First-principles data

- Hf3ZrCAs3 in Amm2: GGA-PBE DOS within ~0.2 eV of E<sub>F</sub> 0.378 states/eV per atom